Calculated properties

formula; space group; system; theory; remark; magnetic moment [μB per atom]
tetragonal KMoPO5Cl; P4/nmm, #129; (100) surface plane, t_film = 9.7 Å; PBEsol; -; 0.11
TaCrAlC; -; (10-10) film, about 8 Å thick (on the ordered crystal's own axes), with Si for the outermost Al; HSE06; -; 0.53
tetragonal Fe2Al; I41/amd, #141; (001) surface plane, t_film = 11.2 Å; GAM; -; 1.61
tetragonal KMnSb; P4/nmm, #129; -; SCAN+rVV10; not the ground state; 1.54
hexagonal CoCu3; P-6m2, #187; (11-20) surface plane, t_film = 3.7 Å; PBEsol; -; 0.44
triclinic BaVSn2F8; P-1, #2; (010) surface plane, t_film = 11.0 Å; vdW-DF2; -; 0.25
La2CoPtO6; P21/c; (010) surface, 5.8 Å film; HSE06; -; 0.30
orthorhombic GdPd2Ge2; Fmmm, #69; -; r2SCAN; -; 1.44
FePd2Cu; -; (100)-oriented slab, ~8 Å thick ({110} of the parent tetragonal lattice), outermost Cu replaced by Ag; LDA; -; 0.95
orthorhombic Nb3TaCo4Si4; Pmm2, #25; -; HISS; -; 0.63
rhombohedral CoPdNi2; R3m, #160; (11-20) surface plane, t_film = 3.8 Å; PBEsol; -; 0.92
tetragonal FeCoPt2; I4/mmm, #139; (100) surface plane, t_film = 7.5 Å; HSE06; -; 1.61